At the ωB97M-V//ωB97X-D3(BJ) level, the gas-phase dissociation BBr3(thf)⁺ → BBr3 + THF⁺ (thf: tetrahydrofuran) (remark: not checked against measurements) shows a D(0 K) of 1.24 eV. At the ωB97M-V//ωB97X-D3(BJ) level, bond cleavage in isolated TaCl4(NC4H8)⁻ giving TaCl4⁻ + NC4H8 (ligand: pyrrolidino) (remark: not checked against measurements; a ground state's spin is unsure) shows a D(0 K) of 3.41 eV. At the ωB97M-V//ωB97X-D3(BJ) level, the gas-phase dissociation AlH(SH)⁺ → Al(SH) + H⁺ (remark: not checked against measurements) shows a D(0 K) of 8.07 eV. According to ωB97M-V//ωB97X-D3(BJ), the gas-phase dissociation Mo(CO)(CNMe)⁺ → Mo(CO) + CNMe⁺ (CNMe: methyl isocyanide) (remark: not checked against measurements) has a D(0 K) of 7.61 eV.